Simulation summary

rev-vdW-DF2 predicts that *MoOCl<sub>4</sub> + *SiCl<sub>3</sub> → *MoOCl<sub>3</sub> + *SiCl<sub>4</sub> on Si-terminated Mo<sub>3</sub>Si(110) (remark: this method puts whole depositions too far uphill) has an energy of reaction with all species adsorbed separately of 0.76 eV.
r2SCAN+rVV10//rev-vdW-DF2 gives the bond scission of adsorbed CH<sub>3</sub>CH<sub>2</sub>CHCH<sub>2</sub> that gives CH<sub>3</sub>CHCHCH<sub>2</sub>* and H* on ruthenium (10-15) (remark: not checked against measurements) an energy of reaction with all species adsorbed separately of -0.61 eV.
ωB97M-V//r2SCAN+rVV10 predicts that the reaction O-H* + Ru(tmm)(CO)3 → O-Ru(CO)3(tmm·H)* (Ru(tmm)(CO)3 = tricarbonyl(trimethylenemethane)ruthenium) at a full inhibitor layer of tris(dimethylamino)(methyl)silane (bound by SiMe(NMe2)3 + H* → SiC5H15N2* + C2H7N; 1.4 per nm²) on amorphous SiO<sub>2</sub> surface with an OH density of 4.1 nm⁻² (1.45 nm² periodic slab model) (remark: not checked against measurements; one patch of a glass that a learned potential made; the slab has a lower form) has an energy change of reaction from isolated reactants to adsorbed products of -0.43 eV.
r2SCAN+rVV10//rev-vdW-DF2 predicts that MoO<sub>2</sub>Cl<sub>2</sub>(a) + BH<sub>2</sub>(a) → MoO<sub>2</sub>Cl(a) + BH<sub>2</sub>Cl(a) on a Mo(321) surface (remark: this method puts whole depositions too far uphill) has an energy of reaction with all species adsorbed separately of 1.01 eV.
RPBE//rev-vdW-DF2 predicts that the bond scission of adsorbed W(C<sub>2</sub>H<sub>5</sub>)F that gives W(C<sub>2</sub>H<sub>5</sub>)* and F* on tungsten (110) (remark: this method puts whole depositions too far uphill) has an energy of reaction with all species adsorbed separately of 1.02 eV.
RPBE//rev-vdW-DF2 predicts that the reaction Ta(N(CH3)2)2(NH2)* → Ta(N(CH3)2)2* + NH2* on N-terminated ε-TaN(10-11) (remark: this method puts whole depositions too far uphill) has an energy of reaction with all species adsorbed separately of -0.50 eV.
rev-vdW-DF2//r2SCAN+rVV10 predicts that the reaction CoCp2 → Co(C5H5)* + C5H5* (CoCp2 = bis(cyclopentadienyl)cobalt) on bare Cu(111) (0.88 nm² cell) (remark: not checked against measurements) has an energy change of reaction from isolated reactants to adsorbed products of -1.10 eV.
r2SCAN on r2SCAN+rVV10 geometries gives the reaction Si-Si + H2 → Si-H + H-Si of one molecule with one Si-Si bond in a-Si:H (10% H, H<sub>12</sub>Si<sub>108</sub> cell) (for a typical Si–Si bond of 2.33 Å, with 4 Si neighbors on the attacked atom and 4 on the leaving atom, whose other bonds make angles of 89°, 111° and 134° with this bond) (remark: the same calculation in r2SCAN+rVV10 missed its lab check on reaction energies; a learned potential made the glass; some cells of the glass have a lower form) a reaction energy relative to the gas-phase molecule and the pristine glass (negative = exothermic) of 1.02 eV.
RPBE//rev-vdW-DF2 gives CCHCCHCHCHCO* dissociation into CHCHCHCCHC* and CO* on Rh(111) (remark: not checked against measurements) an energy of reaction with all species adsorbed separately of -0.60 eV.
r2SCAN+rVV10//rev-vdW-DF2 gives the elementary step Pt(PF<sub>3</sub>)* → Pt* + PF<sub>3</sub>* on the Si termination of PtSi(011) (cell with b < a < c) (remark: this method puts whole depositions too far uphill) an energy of reaction with all species adsorbed separately of 1.61 eV.
rev-vdW-DF2 gives the reaction Ti(CH3CH(CH3)O)2N* + H* → Ti(CH3CH(CH3)O)N* + CH3CH(CH3)OH* on N/Ti-terminated TiN(100) (remark: this method puts whole depositions too far uphill) an energy of reaction with all species adsorbed separately of 1.70 eV.
RPBE//r2SCAN+rVV10 predicts that the etch step *PtF5 + *F → PtF6(g) (the Pt is an adatom, and takes F from the terrace) on Pt(111) with 0.9×10¹⁴ F/cm² on its terrace (in-plane supercell area: 1.07 nm2) (remark: not checked against measurements; its electronic state is in doubt; other bonds change too) has a reaction energy with the adsorbed products as the final state of 0.15 eV.
optB88-vdW//rev-vdW-DF2 gives the reaction Ni(acac)* → Ni(CH3C(O)CHC(CH2)O)* + H* on Ni(111) (acac: acetylacetonate) (remark: this method puts whole depositions too far uphill) an energy of reaction with all species adsorbed separately of -0.16 eV.